## the bcc Mo(110) / B20 PtAl(001) junction, listed from the bottom up, matched at 20:6 surface cells, strained by up to 1%, each crystal's close-packed rows turned from the last one's by 6°
PBEsol + Landauer transport results
remark: the same calculation in r2SCAN missed its lab check on sharp joins of pure metals; an idealized interface
RA product: 6.40 fΩ m²
average probability that an electron coming from the lower Mo is reflected: 90.9 %
R̄ for electrons incident from the upper PtAl: 47.9 %
Landauer–Büttiker conductance per unit area: 0.1084 ×10¹⁵ S/m²

## the fcc Rh(001) / 6.9 C atoms per nm² / fcc Rh(001) junction, listed from the bottom up, close-packed rows parallel
r2SCAN + Landauer transport results
remark: this method missed its lab check on sharp joins of pure metals; an idealized interface
RA product: 0.188 fΩ m²
average electron reflection coefficient: 30.8 %
Landauer–Büttiker conductance per unit area: 1.639 ×10¹⁵ S/m²

## Σ5 (001) twist grain boundary in fcc Ir
PBEsol + Landauer transport results
remark: the same calculation in r2SCAN missed its lab check
RA product: 0.599 fΩ m²
average electron reflection coefficient: 55.0 %
Landauer–Büttiker conductance per unit area: 0.9178 ×10¹⁵ S/m²

## the Σ57 (774)[1-10] symmetric tilt grain boundary in bcc Nb
LAK + Landauer transport results
remark: the same calculation in r2SCAN missed its lab check
RA product: 0.563 fΩ m²
average electron reflection coefficient: 50.9 %
Landauer–Büttiker conductance per unit area: 0.9032 ×10¹⁵ S/m²

## the Σ51 (1 1 10)[1-10] symmetric tilt grain boundary in bcc Mo
r2SCAN + Landauer transport results
remark: this method missed its lab check
RA product: 0.604 fΩ m²
average electron reflection coefficient: 42.8 %
Landauer–Büttiker conductance per unit area: 0.7080 ×10¹⁵ S/m²

## [11̄0] asymmetric tilt boundary Σ3(774)/(558) in BCC Ta
r2SCAN + Landauer transport results
remark: this method missed its lab check; may depend on the cell's size; may not be converged
RA product: 1.08 fΩ m²
average electron reflection coefficient: 65.1 %
Landauer–Büttiker conductance per unit area: 0.6006 ×10¹⁵ S/m²

## Σ29 (520)[001] symmetric tilt grain boundary in bcc W
LAK + Landauer transport results
remark: the same calculation in r2SCAN missed its lab check
RA product: 1.72 fΩ m²
average electron reflection coefficient: 56.6 %
Landauer–Büttiker conductance per unit area: 0.3296 ×10¹⁵ S/m²

## the Σ67 (337)[1-10] symmetric tilt grain boundary in fcc Al
PBEsol + Landauer transport results
remark: the same calculation in r2SCAN missed its lab check; a lower structure may exist
RA product: 0.293 fΩ m²
average electron reflection coefficient: 30.6 %
Landauer–Büttiker conductance per unit area: 1.044 ×10¹⁵ S/m²

## Σ57 (871)[-111] symmetric tilt grain boundary in fcc Cu
LAK + Landauer transport results
remark: the same calculation in r2SCAN missed its lab check; a lower structure may exist; may depend on the cell's size
RA product: 0.0653 fΩ m²
average electron reflection coefficient: 7.08 %
Landauer–Büttiker conductance per unit area: 1.084 ×10¹⁵ S/m²

## asymmetric 44.4° grain boundary (1 -11 5)/(-1 -1 1) (Σ21) in L12 Al3Sc
PBEsol + Landauer transport results
remark: the same calculation in r2SCAN missed its lab check on pure metals' clean boundaries
RA product: 1.91 fΩ m²
mean electron reflection probability for incidence from the (1 1̄1 5) grain: 53.0 %
mean electron reflection probability for incidence from the (1̄ 1̄ 1) grain: 50.4 %
Landauer–Büttiker conductance per unit area: 0.2704 ×10¹⁵ S/m²

## WSi₂–C–WSi₂ sandwich with C11b-structure (110) leads and 7.1 interlayer atoms per nm², sequence from the lowest layer up, close-packed atomic rows parallel to each other
PBEsol + Landauer transport results
remark: the same calculation in r2SCAN missed its lab check on sharp joins of pure metals; an idealized interface; sensitive to the cell, as the crystal has few channels; a lower structure may exist
RA product: 6.06 fΩ m²
average electron reflection coefficient: 45.4 %
Landauer–Büttiker conductance per unit area: 0.07499 ×10¹⁵ S/m²

## the hcp Ru(10-10) / 6.9 C atoms per nm² / hcp Ru(10-10) junction, listed from the bottom up, close-packed rows parallel
r2SCAN + Landauer transport results
remark: this method missed its lab check on sharp joins of pure metals; an idealized interface; it has moments that may be an artifact
RA product: 0.742 fΩ m²
average electron reflection coefficient: 51.2 %
Landauer–Büttiker conductance per unit area: 0.6900 ×10¹⁵ S/m²